Simulation summary

Crystal & Space group & Theory & Volume [Å³ per atom] \\
\hline
As1 Mo1 Ti1 & No. 189 & PBEsol & 15.2 \\